Calculated properties

a test of r²SCAN+U's magnetic order (no splitting calculated) run on TiTcO4 in P21/c, monoclinic (remark: not an altermagnet) finished: mean altermagnetic splitting in HSE06 = 0.000 eV